Computed values

Calculations on ZrNi2Si2 (space group I4/mmm) with LAK (remark: not checked against measurements) yield a ballistic-limit conductance per cross-sectional area, current crossing the (001) plane of 0.904 ×10¹⁵ S/m², a ballistic-limit conductance per cross-sectional area, current crossing the (100) plane of 0.694 ×10¹⁵ S/m², a ballistic-limit conductance per cross-sectional area, current crossing the (110) plane of 0.663 ×10¹⁵ S/m², a ballistic-limit conductance per cross-sectional area, current crossing the (101) plane of 0.741 ×10¹⁵ S/m², a ballistic-limit conductance per cross-sectional area, current crossing the (111) plane of 0.675 ×10¹⁵ S/m² and a ballistic conductance per area, mean over all planes of 0.769 ×10¹⁵ S/m².
Calculations on Ta(HBr)(NH)Br2* dissociation into Ta(NH)Br2* + HBr* on the nitrogen-terminated (10-11) surface of ε-TaN with optB88-vdW//rev-vdW-DF2 (remark: the same calculation in rev-vdW-DF2 missed its lab check) yield an energy barrier for the surface reaction from the adsorbed initial state of 0.38 eV.
Calculations on V_Si in zircon-type hafnium orthosilicate (net spin 1 μB at charge -1 and 2 μB at charge -2, in a metastable form at charge -2) with DD-r2SCAN (remark: one charge is never the lowest (negative U); such barriers missed their lab check, and real ones can be far lower) yield a ΔE_b for electron capture, q = -1 (classical, from potential energy curves along the configuration coordinate) of 0.13 eV and an activation barrier for capture of an electron at charge -1, Marcus model of 0.08 eV.
Calculations on Cd adatom on free-standing 1H-WSe2 monolayer with a W monovacancy (where it lands from above, in a periodic sheet of 80 atoms) with r2SCAN+rVV10 yield an E_HOMO vs. vacuum level on the side with the atom of -5.06 eV and a LUMO level, with the atom-side vacuum level as zero of -4.80 eV.
Calculations on the dissociation step *Ti(HBr)(NH2)Br → *Ti(NH2)Br + *HBr on the (100) facet of TiN terminated by both N and Ti with harmonic transition-state theory on rev-vdW-DF2 (remark: this method missed its lab check on barriers; freeing the products takes more than this barrier; a reactant or product has no intact minimum) yield a 200 °C forward rate constant, log10(k/s⁻¹) of 11.4, a 300 °C forward rate constant, log10(k/s⁻¹) of 11.7 and a 400 °C forward rate constant, log10(k/s⁻¹) of 11.9.
With HSE06 ΔSCF on r2SCAN geometries, we obtain for an In atom (with a share of the trapped electrons; neighbours O at 2.11, 2.26, 2.26 and 2.30 Å; nearest metal Zn at 2.55 Å; 1.87 Å from the defect) at an O vacancy holding one H (charge -1; as H on metal; the missing O was bonded to 3 In and 1 Zn; nearest metals Zn at 1.6 Å, In at 1.9 Å, In at 2.4 Å, In at 2.4 Å and Ga at 3.5 Å) in am-InGaZnO4 (remark: not checked against measurements; a learned potential made the glass; metals trap two of the electrons, and in HSE06 such forms are almost never as stable as charge +1; without the cell's charged background, about 0.2 eV higher per unit of positive charge) an In 3d XPS binding energy shift vs. the mean over In atoms in the defect-free film of -0.53 eV.
With r2SCAN+rVV10//rev-vdW-DF2, we obtain for MoF6(a) → MoF5(a) + F(a) on the Mo(110) surface with a preadsorbed fluorine density of 7.1 atoms/nm² (1.12 nm² cell) (remark: the same calculation in rev-vdW-DF2 missed its lab check on clean surfaces' barriers; the layer rearranges into a higher form than its reference, and a lower one may exist; it may split as it lands; no saddle, as the path falls straight to the products; further bonds break past the saddle; the top lies below the separated reactants or products) an E_max(proposed path) − E(separately adsorbed products) of 1.75 eV.
With r2SCAN+rVV10, we obtain for a C atom (in C5O5W; bonded to O and W; one of 3 alike) of reacted W(CO)6 (split into C5O5W (on W) and CO (on W)) on clean W(110) surface (coverage 0.88 per nm²) (remark: other products may be lower) a C–O bond length of 1.14 Å, a C–W bond length of 2.02 Å and a vertical offset Δz from the highest non-H atom of the pre-adsorption surface of 3.7 Å.
With r2SCAN, we obtain for Re_Si in β-silicon nitride (net spin 2 μB at charge +1 and 1 μB at charge 0) (remark: such energies were too low in their lab check) an E_em^vert (e⁻ capture, initial q = +1) of 2.68 eV, a vertical photoionisation energy for electron release from charge state 0 of 3.89 eV, a vertical emission energy for radiative capture of a hole by the defect in charge state 0 of 1.10 eV and a vertical photoionization energy for hole emission from charge state +1 of 2.30 eV.
Calculations on the gas-phase dissociation C2H3Cl⁻ (in loosely held pieces) → CHClCH⁻ (as loosely held pieces) + H (parent molecule: chloroethylene) with ωB97M-V//ωB97X-D3(BJ) (remark: not checked against measurements; the ion is at best metastable) yield a reaction energy for dissociation at 0 K of 1.44 eV.
Calculations on the ZrCl3 + F⁻ channel of DEA to gaseous ZrFCl3 with CCSD(T)//ωB97X-D3(BJ) (remark: not checked against measurements) yield a minimum energy thermochemically required for the reaction at 0 K of 3.18 eV.
Calculations on HfCl4 adsorbed on a full inhibitor layer of aniline (bound by aniline + OH* → C6H6N* + H2O; 4.5 per nm²) on amorphous Al2O3 with 7.2 OH per nm² (1.11 nm² cell, gas at 10 Pa) with transition-state theory on r2SCAN+rVV10 (remark: not checked against measurements; one patch of a glass that a learned potential made; the slab has a lower form; with estimated vibrations) yield a log10 of the equilibrium fractional coverage of the molecular (non-dissociated) precursor state at 250 °C, ignoring its reactions of -10.3.